First-principles data

Crystal; Case; Functional; Remark; Screening function (1 Å apart); Screening function (1.1 Å apart); Screening function (1.2 Å apart); Screening function (1.3 Å apart); Screening function (1.4 Å apart); Screening function (1.5 Å apart)
Ge–Zr pair (neutral atoms, isolated); lowest electronic state found, the interaction energy over the bare nuclei's repulsion; scalar-relativistic r²SCAN; "not checked against measurements; r2SCAN's free Zr atom has a configuration that isn't the lowest in CCSD(T)"; 0.00808; 0.00580; 0.00414; 0.00291; 0.00200; 0.00135